Calculated properties

- Cr3N2 [R-3c], (01-12) surface: r2SCAN meta-GGA workfunction 3.78 eV
- zirconium aluminum carbide ZrAl4C4 [P-3m1, #164]: r2SCAN meta-GGA shear elastic modulus 130 GPa, modulus of elasticity 316 GPa
- La-Cu-Cd compound La2Cu2Cd [Cmmm, #65]: anisotropic Eliashberg theory in r2SCAN anisotropic Eliashberg Tc with the r2SCAN functional (incl. SOC correction, if any) 2.6 K
- NbI2Br2 [Immm, #71], temperature: 900, carriers: holes, doping: 19: strained cells' stresses (r2SCAN+rVV10) AMSET input longitudinal modulus 33 GPa
- ZnAl2GeN4 [Pmn2_1, #31]: r2SCAN meta-GGA ρ 4.73 g/cm3, decomposition energy ΔE_d (compound minus competing phases) -3 meV per atom, crystal binding energy relative to isolated atoms 4.95 eV/atom
- Mg-Ni-Pt compound Mg5NiPt6 [Immm, #71], (101) surface: r2SCAN meta-GGA surface energy γ 1.79 J/m2
- Sc3ZrO [P4/mmm]: r2SCAN, with independent particles film extinction coefficient at 365 nm 2.14, n_film(365 nm) 2.06
- SrMg4Pd [Pmma]: r2SCAN meta-GGA net spin moment 0.00 μ_B/atom